Computed values

We ran HSE06 with spin–orbit coupling on mobile holes (h⁺) in Sr₂Sb₂O₂Se₃ (C2/m) and found that its maximum S²σ/τ at 300 K for abs(S) ≥ 100 μV/K is 4.5 ×10¹⁰ W/(m K² s) and its maximum S²σ/τ at 600 K for abs(S) ≥ 100 μV/K is 25 ×10¹⁰ W/(m K² s).
We ran r2SCAN+rVV10 on demicheleite-(Cl) (BiSCl) (Pnma) and found that its specific heat cv at 298 K is 0.255 kJ/(kg K).